How well do first-principles methods describe α-quartz SiO2?

Electronic dielectric constant. Calculations give 2.488 with PBEsol+D3(BJ), 2.497 with LDA, 2.38 with r²SCAN, 2.481 with PBEsol and 2.418 with PBE. Measurements give 2.4 (α-quartz).

C11. Calculations give 85.69 GPa with r²SCAN, 75.26 GPa with PBEsol, 73.74 GPa with non-SCC DFTB (tight binding), 83.62 GPa with rev-vdW-DF2, 86.04 GPa with PBE+D3(BJ), 86.7 GPa with rigid-ion Morse (force field), 81.21 GPa with PBE, 78.71 GPa with PET-OMAD-S (machine-learned potential), 89.59 GPa with CHGNet 0.3.0 (machine-learned potential), 89.11 GPa with BKS (force field) and 88.75 GPa with PET-OMat-S (machine-learned potential). In the lab it is 86.05 GPa (α-quartz, single crystal, 298 K, constant electric field), 85.1 GPa (quartz, single crystal, 293 K) and 86.74 GPa (quartz, single crystal, 298 K).

Cohesive energy. Calculations give 6.38 eV/atom with PBE, 6.18 eV/atom with the RPA on formation and cohesion (on r2SCAN's orbitals), 6.5 eV/atom with diffusion Monte Carlo on cohesion (with LDA's fixed nodes) and 6.47 eV/atom with r²SCAN. In the lab it is 1851 kJ/mol, or 6.395 eV per atom (quartz, 0 K), 446 kcal/mol, or 6.45 eV per atom (quartz, 298 K), 434 kcal/mol, or 6.27 eV per atom (quartz) and 1857 kJ/mol, or 6.416 eV per atom (α-quartz, 298 K, atomisation enthalpy at 25 °C).